At the r2SCAN meta-GGA level, trigonal CHgTaV (P-3m1, no. 164) shows a K<sub>0</sub> of 154 GPa.